First-principles data

Q: What does r2SCAN+rVV10 give for trigonal Tl2HfO3 (P-3, #147)?
A: The density is 9.49 g/cm³, the energy above competing phases is 31 meV/atom and the cohesive energy is 5.56 eV/atom.

Q: What does r²SCAN give for orthorhombic Rh2CuAuZn2Ge (Imm2, #44)?
A: The density is 11.51 g/cm³, the energy above competing phases is 60 meV/atom, the cohesive energy is 3.91 eV/atom and the states at Fermi level is 0.35 per eV per atom.

Q: What does r²SCAN give for orthorhombic ErPt (Pnma, #62)?
A: The density is 14.20 g/cm³, the energy above competing phases is -92 meV/atom and the states at Fermi level is 0.52 per eV per atom.

Task: estimate the r²SCAN result for orthorhombic Tm2YCo (Pnma, #62).
Answer: density 8.21 g/cm³ and states at Fermi level 1.02 per eV per atom

Q: What does GGA-PBEsol give for tetragonal RbYTi2O6 (P4/mmm, #123)?
A: The density is 4.15 g/cm³ and the energy above competing phases is 6 meV/atom.

Task: estimate the LDA result for tetragonal YPd5Hg2 (I4/mmm, #139).
Answer: density 12.92 g/cm³, energy above competing phases 35 meV/atom and states at Fermi level 0.49 per eV per atom

Task: estimate the r²SCAN result for tetragonal Ca4ScIr2ICl (I4/mcm, #140).
Answer: density 5.39 g/cm³, energy above competing phases 123 meV/atom, cohesive energy 4.28 eV/atom and states at Fermi level 0.42 per eV per atom

Task: estimate the r²SCAN result for monoclinic Be2BPN4 (Pc, #7).
Answer: density 3.31 g/cm³, energy above competing phases 37 meV/atom and cohesive energy 5.71 eV/atom